Relaxed structures from a DFT study of F on C's site next to Sc on Si's site in SiC (P63mc)

They can include metastable forms and reference structures, such as a clean host or a free molecule. Learned potentials proposed many of the starting structures, and made any amorphous part.

A periodic cell (C199FScSi199), relaxed in r2SCAN:
400
Lattice="15.3894 0 0 -7.6947 13.3276 0 0 0 20.1543" pbc="T T T"
Si 6.153 5.333 -0.001
Si -1.541 7.998 -0.001
Si 1.537 7.998 -0.002
Si -0.002 10.663 -0.001
C 12.281 0.01 1.846
C 13.827 2.687 1.845
C 3.086 0.007 1.863
C 6.15 0.003 1.887
C 9.219 0.005 1.877
C 15.379 0.006 1.879
C 1.55 2.682 1.85
C 4.613 2.669 1.886
C 7.688 2.669 1.887
C 10.761 2.672 1.878
C 0 5.336 1.88
C 3.076 5.334 1.889
C 6.151 5.334 1.889
C 9.227 5.335 1.887
C 12.3 5.341 1.877
C -1.542 7.999 1.887
C 1.537 7.998 1.888
C 4.613 7.997 1.889
C 7.69 7.998 1.886
C 10.767 8 1.887
C 6.147 10.645 1.851
C -3.082 10.664 1.888
C -0.004 10.664 1.887
C 3.073 10.66 1.88
C 9.232 10.652 1.863
Si -0.009 1.84 2.426
Si -6.126 12.422 2.448
Si 6.096 12.416 2.426
Si 3.074 1.781 2.505
Si 6.151 1.78 2.519
Si 9.226 1.78 2.515
Si 12.299 1.784 2.496
Si 1.537 4.448 2.516
Si 4.613 4.445 2.52
Si 7.69 4.445 2.52
Si 10.766 4.448 2.515
Si -1.549 4.463 2.498
Si -3.083 7.114 2.517
Si -0.002 7.111 2.518
Si 3.075 7.11 2.521
Si 6.152 7.11 2.52
Si 9.229 7.111 2.519
Si -4.619 9.774 2.516
Si -1.541 9.775 2.519
Si 1.535 9.774 2.518
Si 4.611 9.773 2.516
Si 7.689 9.775 2.505
Si -3.079 12.441 2.516
Si -0.008 12.441 2.517
Si 3.055 12.438 2.498
C -0.017 1.839 4.287
C -6.15 12.436 4.335
C 6.094 12.423 4.288
C 3.068 1.775 4.406
C 6.148 1.778 4.415
C 9.225 1.779 4.41
C 12.301 1.783 4.391
C 1.534 4.433 4.42
C 4.612 4.442 4.416
C 7.69 4.446 4.415
C 10.766 4.449 4.41
C -1.549 4.469 4.381
C -3.085 7.119 4.411
C -0.001 7.111 4.412
C 3.078 7.108 4.418
C 6.154 7.112 4.416
C 9.229 7.115 4.415
C -4.627 9.785 4.416
C -1.543 9.776 4.414
C 1.536 9.773 4.412
C 4.623 9.783 4.42
C 7.691 9.783 4.406
C -3.093 12.443 4.416
C -0.013 12.44 4.411
C 3.05 12.435 4.381
Si 15.351 0.022 4.503
Si 3.062 0.006 5.031
Si 6.147 0.001 5.04
Si 9.22 0.001 5.036
Si 12.271 -0.001 5.007
Si 1.523 2.645 5.029
Si -1.558 2.701 5.007
Si 4.61 2.665 5.038
Si 7.689 2.668 5.039
Si 10.765 2.67 5.036
Si -3.085 5.343 5.036
Si -0.006 5.334 5.036
Si 3.073 5.327 5.041
Si 6.152 5.333 5.039
Si 9.229 5.335 5.039
Si -4.622 8.004 5.04
Si -1.541 7.998 5.037
Si 1.537 7.998 5.04
Si 4.617 8.003 5.041
Si 7.692 8.003 5.038
Si -3.081 10.664 5.04
Si -0.002 10.663 5.037
Si 3.073 10.666 5.036
Si 6.166 10.687 5.029
Si 9.221 10.673 5.031
F 15.232 0.092 6.124
C 9.209 0.002 6.925
C 1.491 2.583 6.939
C 4.605 2.656 6.929
C 7.686 2.668 6.927
C 10.767 2.669 6.922
C -1.544 2.8 6.86
C 0.013 5.344 6.926
C 3.07 5.316 6.93
C 6.153 5.333 6.928
C 9.228 5.338 6.927
C 12.297 5.352 6.925
C -4.617 8.004 6.928
C -1.535 7.995 6.926
C 1.542 7.995 6.928
C 4.626 8.011 6.93
C 7.697 8.011 6.929
C 3.074 10.645 6.926
C -6.133 10.671 6.932
C -3.065 10.655 6.93
C 0.003 10.66 6.926
C 6.204 10.745 6.939
C -4.613 13.304 6.932
C -1.546 13.324 6.928
C 4.498 13.265 6.86
Sc 14.005 0.799 7.542
Si 10.767 0.88 7.544
Si 12.316 3.563 7.544
Si 4.619 0.881 7.565
Si 7.687 0.888 7.558
Si 3.057 3.524 7.565
Si -0.02 3.564 7.555
Si 6.149 3.554 7.559
Si 9.232 3.555 7.555
Si -1.539 6.217 7.555
Si 1.539 6.222 7.559
Si 4.618 6.219 7.561
Si 7.692 6.225 7.559
Si 10.769 6.226 7.558
Si -3.071 8.88 7.56
Si 0.004 8.883 7.558
Si 3.075 8.884 7.559
Si 6.171 8.918 7.565
Si 9.241 8.887 7.565
Si -4.59 11.535 7.573
Si -1.531 11.547 7.56
Si 1.541 11.552 7.555
Si 4.598 11.563 7.555
Si 1.601 0.805 7.721
Si 7.798 11.538 7.721
C 4.625 0.882 9.462
C 7.7 0.887 9.454
C 10.784 0.883 9.451
C 0.004 3.547 9.462
C 3.077 3.549 9.459
C 12.322 3.547 9.451
C 6.155 3.552 9.454
C 9.236 3.553 9.451
C -1.535 6.216 9.453
C 1.541 6.218 9.455
C 4.618 6.219 9.455
C 7.696 6.221 9.454
C 10.776 6.216 9.454
C -3.072 8.881 9.457
C 0.004 8.883 9.454
C 3.08 8.884 9.455
C 6.159 8.888 9.459
C 9.244 8.882 9.462
C -4.608 11.545 9.472
C -1.532 11.547 9.457
C 1.544 11.549 9.453
C 4.625 11.551 9.462
C 1.58 0.888 9.572
C 13.878 0.873 9.648
C 7.715 11.515 9.572
Si 9.245 0 10.075
Si 12.326 0.001 10.109
Si -1.532 2.652 10.109
Si 1.544 2.677 10.112
Si 4.618 2.662 10.081
Si 7.698 2.664 10.075
Si 10.781 2.66 10.069
Si -3.072 5.322 10.075
Si 0.002 5.326 10.08
Si 3.078 5.33 10.077
Si 6.157 5.33 10.077
Si 9.237 5.329 10.075
Si -4.608 7.989 10.081
Si -1.533 7.991 10.078
Si 1.542 7.995 10.078
Si 4.618 7.997 10.077
Si 7.699 7.997 10.081
Si -6.129 10.641 10.13
Si -3.065 10.655 10.087
Si 0.008 10.66 10.078
Si 3.083 10.663 10.08
Si 6.149 10.652 10.112
Si -4.585 13.315 10.13
Si -1.528 13.324 10.081
Si -7.682 13.32 10.17
C -1.535 2.68 12.001
C 1.541 2.671 11.994
C 4.619 2.663 11.97
C 7.697 2.664 11.965
C 10.776 2.663 11.964
C -3.074 5.33 11.967
C 0.003 5.332 11.972
C 3.08 5.329 11.967
C 6.158 5.33 11.966
C 9.236 5.33 11.965
C -4.611 7.993 11.971
C -1.534 7.994 11.968
C 1.542 7.995 11.967
C 4.619 7.996 11.967
C 7.698 7.997 11.97
C -6.137 10.653 12.005
C -3.069 10.657 11.976
C 0.005 10.66 11.968
C 3.079 10.659 11.972
C 6.152 10.658 11.994
C -7.673 13.315 12.041
C -4.599 13.316 12.005
C -1.533 13.324 11.971
C 1.542 13.325 11.967
C 4.607 13.317 12.001
Si 0.001 1.779 12.624
Si 3.082 1.776 12.611
Si 6.16 1.775 12.597
Si 9.238 1.775 12.593
Si 12.314 1.776 12.606
Si -1.537 4.447 12.611
Si 1.54 4.447 12.608
Si 4.619 4.442 12.597
Si 7.697 4.441 12.595
Si 10.776 4.44 12.593
Si -3.073 7.104 12.597
Si 0.004 7.107 12.598
Si 3.08 7.107 12.596
Si 6.158 7.107 12.597
Si 9.238 7.106 12.597
Si -4.603 9.765 12.615
Si -1.531 9.769 12.6
Si 1.542 9.771 12.598
Si 4.614 9.771 12.608
Si 7.698 9.771 12.611
Si -6.14 12.43 12.638
Si -3.063 12.431 12.615
Si 0.006 12.437 12.597
Si 3.075 12.435 12.611
Si 6.154 12.437 12.624
C 0.002 1.78 14.513
C 3.081 1.776 14.503
C 6.158 1.775 14.493
C 9.234 1.776 14.49
C 12.311 1.777 14.5
C -1.538 4.449 14.503
C 1.54 4.446 14.501
C 4.618 4.442 14.492
C 7.695 4.442 14.491
C 10.774 4.443 14.49
C -3.075 7.108 14.493
C 0.002 7.109 14.494
C 3.079 7.108 14.491
C 6.157 7.107 14.492
C 9.236 7.107 14.493
C -4.609 9.769 14.506
C -1.535 9.771 14.495
C 1.539 9.772 14.494
C 4.614 9.771 14.501
C 7.697 9.772 14.503
C -6.146 12.433 14.522
C -3.07 12.434 14.506
C 0.002 12.437 14.493
C 3.073 12.435 14.503
C 6.155 12.436 14.513
Si 0.002 -0.001 15.124
Si 9.232 -0.001 15.116
Si 12.308 -0.001 15.119
Si -1.54 2.669 15.119
Si 1.541 2.668 15.121
Si 4.62 2.666 15.115
Si 7.696 2.665 15.113
Si 10.771 2.666 15.112
Si -3.078 5.333 15.116
Si 0.001 5.335 15.119
Si 3.08 5.333 15.115
Si 6.157 5.331 15.114
Si 9.235 5.33 15.113
Si -4.613 7.993 15.118
Si -1.537 7.995 15.116
Si 1.54 7.996 15.115
Si 4.616 7.994 15.115
Si 7.696 7.994 15.115
Si -6.15 10.656 15.126
Si -3.071 10.658 15.123
Si 0.002 10.661 15.116
Si 3.075 10.66 15.119
Si 6.155 10.659 15.121
Si -4.609 13.326 15.126
Si -1.534 13.326 15.118
C 0 0 17.009
C 3.082 0.001 17.011
C 6.157 0.001 17.006
C 9.229 0.001 17.003
C 12.307 0.001 17.005
C -1.542 2.669 17.005
C 1.541 2.668 17.007
C 4.619 2.667 17.003
C 7.693 2.667 17.002
C 10.767 2.669 16.999
C -3.081 5.335 17.003
C 0 5.335 17.006
C 3.079 5.334 17.003
C 6.155 5.332 17.004
C 9.232 5.332 17.002
C -4.617 7.995 17.006
C -1.539 7.997 17.005
C 1.538 7.997 17.004
C 4.615 7.994 17.003
C 7.694 7.994 17.003
C -6.155 10.658 17.011
C -3.076 10.661 17.009
C -0.001 10.662 17.005
C 3.075 10.66 17.006
C 6.154 10.659 17.007
Si 1.539 0.89 17.63
Si 4.62 0.892 17.632
Si 7.693 0.891 17.633
Si 10.766 0.893 17.626
Si 13.847 0.89 17.627
Si -0.001 3.558 17.628
Si 3.082 3.558 17.629
Si 6.156 3.556 17.633
Si 9.23 3.556 17.631
Si 12.304 3.558 17.626
Si -1.541 6.221 17.634
Si 1.539 6.221 17.633
Si 4.617 6.22 17.634
Si 7.693 6.219 17.633
Si 10.769 6.22 17.633
Si -3.078 8.884 17.636
Si 0 8.885 17.635
Si 3.077 8.884 17.633
Si 6.154 8.88 17.629
Si 9.233 8.88 17.632
Si -4.615 11.549 17.633
Si 4.613 11.55 17.628
Si 7.694 11.55 17.63
Si -1.538 11.551 17.636
Si 1.537 11.552 17.634
C 1.538 0.892 19.523
C 4.619 0.894 19.524
C 7.689 0.893 19.527
C 10.76 0.896 19.516
C 13.844 0.892 19.52
C -0.003 3.559 19.52
C 3.083 3.561 19.52
C 6.154 3.557 19.529
C 9.226 3.558 19.527
C 12.299 3.562 19.516
C -1.542 6.222 19.528
C 1.539 6.222 19.528
C 4.615 6.221 19.531
C 7.691 6.22 19.529
C 10.766 6.223 19.527
C -3.081 8.886 19.531
C -0.002 8.886 19.53
C 3.076 8.884 19.528
C 6.153 8.878 19.52
C 9.23 8.881 19.524
C -4.617 11.551 19.526
C -1.541 11.553 19.531
C 1.535 11.552 19.528
C 4.611 11.551 19.52
C 7.691 11.55 19.523
Si 3.083 0.005 20.133
Si 9.225 0.004 20.146
Si 12.294 0.007 20.124
Si 15.384 0.003 20.13
Si 1.545 2.676 20.127
Si 4.617 2.67 20.149
Si 10.763 2.671 20.144
Si 13.836 2.677 20.124
Si -0.001 5.335 20.147
Si 12.304 5.336 20.146
Si 7.691 7.995 20.149
Si 3.074 10.661 20.147
Si 6.149 10.652 20.127
Si 9.232 10.656 20.133
Si 6.153 0.003 20.152
Si 7.69 2.669 20.152
Si 3.077 5.334 20.152
Si 9.229 5.333 20.152
Si 4.613 7.996 20.152
Si 10.769 7.997 20.152
Si -3.079 10.663 20.152
